First-principles data

C₂₀H₃₆BrCuN₄ (space group #119) / r²SCAN+rVV10 / electron eff. mass (ab plane): 9.0 m₀ / effective mass of electrons along the crystallographic c axis: 3.6 m₀
Hf6PtAl2 (space group P-62m) / DFT (r2SCAN) / theoretical band gap: 0.00 eV
Ca₈Sn₂Bi (space group #12) / DFT (r2SCAN) / mean Ca Bader volume: 23.4 Å3 / mean Sn Bader volume: 64.7 Å3 / mean Bi Bader volume: 66.5 Å3
RbAgBeBr4 (space group P21/m) / r²SCAN+rVV10 / theoretical smallest valence-to-conduction band separation at the same k-point: 3.63 eV